## CrTiO5 [P-1]
r²SCAN+rVV10 results
magnetic moment: 0.0 μ_B/atom